Simulation summary

BaSi7P10 (P1); HSE06 with spin-orbit coupling, on the junction's k-mesh; computed E_g of the junction material (with SOC) 1.33 eV
Zn2AlO2N (Cmc21); HSE; HSE06 lattice thermal conductivity in the a direction at 300 K from the phonon BTE 24.05 W/mK; lattice thermal conductivity κ_b at 300 K from HSE06 BTE calculations 26.83 W/mK; phonon thermal conductivity along c at 300 K from Boltzmann transport calculations with the HSE06 hybrid functional 26.64 W/mK; phonon mean-free-path at a normalised accumulated thermal conductivity of 0.5 at 300 K (Peierls–Boltzmann equation, HSE06) 236.8 nm; Tr(κ_L)/3 of the isotope-pure crystal at 300 K from the phonon Boltzmann equation with HSE06 27.12 W/mK; τ_4ph⁻¹/τ_tot⁻¹ for heat-carrying phonons at T = 300 K (HSE06, Boltzmann equation) 5.9 %